Simulation summary

We ran HSE06 on an As vacancy near the interface of Al2O3 on As-terminated GaAs(001) (3.6 Å into the GaAs from interface 1, the upper As-terminated (001) face of GaAs against Al2O3, at a site bonded to 4 Ga) (remark: one site in one model; the defect moves or rebonds away from this site; this method missed its lab check) and found that its isotropic As-75 hyperfine coupling of the atom with the most spin (charge state -2) is 13.1 MHz.